Simulation summary

rVV10 gives Cu incorporated on the Au sublattice in Ca2Pd3AuSi4 (space group P-4m2, no. 115) (substitution level 1/4) an average DOS within approximately ±0.4 eV of the Fermi level of 0.480 states/eV per atom.
PET-OMat-S (machine-learned potential) predicts that the (11-20) surface of CdZn3Se3Te (space group P3m1) (8.2 Å film) has a surface energy γ of 0.1 J/m2.
BEEF-vdW gives Ta2Ni4AlGe5 (space group I4/mmm, no. 139) (remark: doubtful: the cell and its end members may not have kept one structure) a mixing enthalpy with respect to P4/mmm TaNi2Al3 and P4/mmm TaNi2Ge3 of -6.600 meV per atom.
SevenNet-l3i5 (machine-learned potential) gives ordered Sn0.5Ge0.5Se2 (space group P2/m, no. 10) (remark: doubtful: it includes the strain energy of another functional's geometry) a formation energy of -0.2 eV/atom.
BEEF-vdW predicts that S substituting for O in Hf2Zr2C3O (space group R-3m) (1 in 4) has an average DOS within approximately ±0.4 eV of the Fermi level of 0.308 states/eV per atom.
PET-OMat-S (machine-learned potential) gives the (1 1 1) surface plane of VRu3 (space group Pm-3m, no. 221) (6.5 Å slab) a surface energy γ of 2.2 J/m2.
DFT-PBEsol predicts that a thin film exposing the (010) face of Au2Ag6Sb (slab thickness of about 13 Å, indexed in the ordered cell, Ag atoms nearest the surface replaced with Hg) has an average DOS within approximately ±0.2 eV of the Fermi level of 0.324 states/eV per atom.
DFT (LDA) predicts that La2AgSi3 (space group P-6m2, no. 187) has an average DOS within approximately ±0.2 eV of the Fermi level of 0.574 states/eV per atom.